First-principles data

Calculations on monoclinic CsAlTe₂ [C2/c, no. 15] with PET-OMAD-S (machine-learned potential) yield a bulk elastic modulus of 11 GPa.
With HSE, we obtain for the (101̄0) facet of hexagonal BaCa₃Pd [P6₃/mmc, no. 194] (thickness t = 7.0 Å) (remark: doubtful: it includes the strain energy of another functional's geometry) a γ_surf of 0.38 J/m².
Calculations on tin on the chromium site in monoclinic KCrO₂ [C2/m, no. 12] (site fraction 1/8) with r²SCAN yield a maximum local spin moment of 2.884 Bohr magnetons.
Calculations on P substituting for N (site 1 of 4) in Sr2TaN3 [C2/c] (1 in 12) with vdW-DF-cx yield a calculated widest band gap in the vicinity of the Fermi level of 2.045 eV and a calculated E_LUMO − E_HOMO of 2.045 eV.
With HSE, we obtain for monoclinic Sc₃Ag₂Ga₄ [C2/m, no. 12] (remark: doubtful: it includes the strain energy of another functional's geometry) a formation energy of -0.54 eV atom⁻¹.
With rVV10, we obtain for trigonal HgGeTe [P3m1, no. 156] a second-order elastic constant C33 of 22.86 GPa, a second-order elastic constant C44 of 12.44 GPa and a Poisson's ratio (Hill) of 0.304.
Calculations on rhombohedral Co₃Ni₂ [R3̄m, no. 166] with GGA-PBEsol yield a formation energy of 0.00 eV atom⁻¹.
Calculations on a neutral selenium vacancy (next to 2 Cu and 2 Ge) in trigonal Cu₂GeSe₃ [P31m, no. 157] (calculated in a cell of 36 atoms) with r²SCAN yield a density of states N(E) averaged over approximately E_F ± 0.4 eV of 0.334 states/eV per atom.
With GGA-PBEsol, we obtain for the (112̄0) facet of hexagonal Ag₂PdSn [P6̄m2, no. 187] (thickness t = 9.0 Å) a density of states N(E) averaged over approximately E_F ± 0.2 eV of 0.541 states/eV per atom.
With GGA-PBEsol, we obtain for Ag substituting for Sr (site 1 of 2) in SrAuP [P-6m2] (1 in 12) a substitution energy E_sub of 3.19 eV.
Calculations on monoclinic Sc₂GeO₅ [C2/c, no. 15] with r²SCAN+rVV10 (remark: doubtful: it includes the strain energy of another functional's geometry) yield a formation energy of -3.18 eV atom⁻¹.
With HSE, we obtain for a neutral arsenic self-interstitial in rhombohedral In₇GaAs₅Sb₃ [R3m, no. 160] (calculated in a cell of 48 atoms) (remark: doubtful) a net magnetic moment of the simulation cell (spin only) of 0.500 Bohr magnetons and a maximum local spin moment of 0.168 Bohr magnetons.
Calculations on the (001) facet of tetragonal ScNbGe [I4/mmm, no. 139] (thickness t = 14.8 Å) with HSE yield a density of states N(E) averaged over approximately E_F ± 0.2 eV of 0.596 states/eV per atom.
Calculations on tungsten on the niobium site (4-fold site) in orthorhombic Nb₅Si₃ [Fmmm, no. 69] (site fraction 1/20) with r²SCAN yield a density of states N(E) averaged over approximately E_F ± 0.4 eV of 0.424 states/eV per atom.
With HSE, we obtain for bismuth on the silicon site (next to 2 C) in monoclinic SnSi₄C₂Ge₃ [Cm, no. 8] (site fraction 1/12) (remark: doubtful: it includes the strain energy of another functional's geometry) a substitution energy E_sub of 1.23 eV.
With r²SCAN+D3(BJ), we obtain for the (112̄0) facet of trigonal BaIrAlO₆ [P312, no. 149] (thickness t = 7.6 Å) a γ_surf of 0.89 J/m².
With r²SCAN, we obtain for a neutral N vacancy in Sc3AlN2 [P63/mmc] (48-atom cell) an average nearest-neighbor outward relaxation at the defect site of 0.067 Å and a greatest distance moved by any host atom of 0.072 Å.
With SevenNet-l3i5 (machine-learned potential), we obtain for tin on the germanium site (next to 1 Ge, 3 Pd and 5 Zr) in monoclinic Zr₂PdGe₂ [C2/m, no. 12] (site fraction 1/12) a substitution energy E_sub of 0.85 eV.
Calculations on a neutral potassium vacancy in orthorhombic KAgO₂ [Pmmm, no. 47] (calculated in a cell of 32 atoms) with r²SCAN+D3(BJ)-ATM yield a net magnetic moment of the simulation cell (spin only) of 0.976 Bohr magnetons and a maximum local spin moment of 0.052 Bohr magnetons.
With PET-OMat-S (machine-learned potential), we obtain for tetragonal Sc₂HfZrRh₁₂ [I4/mmm, no. 139] a mean atomic volume of 15.2 Å3/atom.
With GGA-PBEsol, we obtain for the (110) facet of L21 TiMn₂Ge (thickness t = 4.1 Å) (remark: doubtful) an avg. NN distance r_NN of 2.390 Å, a slab thickness between the outermost nuclei of 2.395 Å and a smallest interatomic separation of 2.368 Å.
Calculations on a neutral hafnium vacancy in trigonal Hf₂Zr₂NbS₁₀ [P3̄m1, no. 164] (45-atom cell, chemical potentials of the pure elements) with r²SCAN+D3(BJ) (remark: doubtful: the cells may differ in a second way, such as a distortion that only some of them made, so their differences needn't come from the stated change) yield a ΔE_f of 7.88 eV.
Calculations on a neutral niobium vacancy (site 2 of 3) in monoclinic Ti₄Nb₃ [P2₁/m, no. 11] (Nb-rich limit, 28-atom supercell) with HSE (remark: doubtful: it includes the strain energy of another functional's geometry) yield a ΔE_f of 1.94 eV.
Calculations on orthorhombic W₂SeTe₃ [Pmc2₁, no. 26] with LDA yield a directional harmonic mean hole mass ⟨1/m_h*⟩⁻¹ of 1.308 mₑ.
With r²SCAN, we obtain for TiSiO4 [I41/a] a theoretical density of 4.365 g/cm3, an avg. NN distance r_NN of 1.709 Å and an average distance between Ti and its 8 nearest neighbours of 2.102 Å.
Calculations on bromine on the oxygen site in antiperovskite Ca₃SnO [Pm3̄m, no. 221] (site fraction 1/8) with r²SCAN (remark: doubtful) yield a substitution energy E_sub of 5.18 eV.
With HSE, we obtain for rhombohedral HNiOCl [R3m, no. 160] a maximum local spin moment of 1.710 Bohr magnetons.
With r²SCAN, we obtain for hexagonal LaPdSi [P6₃/mmc, no. 194] a mean atomic volume of 22.6 Å3/atom.
With r²SCAN, we obtain for the (11-20) surface of InGa4NAs4 [R3m] (3.9 Å film) an avg. NN distance r_NN of 2.248 Å, a slab thickness between the outermost nuclei of 2.658 Å and a smallest interatomic separation of 1.846 Å.
Calculations on the (110) facet of orthorhombic AgCuAu₂Sn₂ [Cmme, no. 67] (thickness t = 8.0 Å) with PET-OMat-S (machine-learned potential) yield a γ_surf of 0.52 J/m².
Calculations on a neutral selenium vacancy in cubic Au₃VSe₄ [P4̄3m, no. 215] (calculated in a cell of 32 atoms) with r²SCAN yield an average nearest-neighbor outward relaxation at the defect site of -0.609 Å and a greatest distance moved by any host atom of 0.873 Å.
Calculations on the (110) facet of orthorhombic Rb₂PdF₃Cl [Amm2, no. 38] (thickness t = 7.1 Å) with GGA-PBEsol yield an electron affinity (EA) of 3.01 eV.